{"formula": "VTaC2", "sg": "P4/mmm", "case": "(110) surface, 10.8 Å film", "xc": "PBEsol", "surface energy σ [J/m^2]": 1.7}
{"formula": "CaCl2 (calcium chloride)", "sg": "Fm-3m, No. 225", "case": "(3 1 1) surface plane, 10.0 Å thick", "xc": "HSE06@PBE", "calculated bandgap [eV]": 6.6, "experiment": "bulk CaCl2 (Pnnm): band gap 10.5 eV (single crystal, XPS and quantum yield)"}
{"formula": "BAl3N4", "sg": "Cm, No. 8", "xc": "PBE", "formation enthalpy [eV per atom]": -1.1}
{"formula": "ordered Sn0.25Ge0.25Si0.5O2", "sg": "C2, No. 5", "xc": "PBEsol", "mixing enthalpy with respect to C2221 GeSiO4 and C2221 SnSiO4 [meV per atom]": 0.574}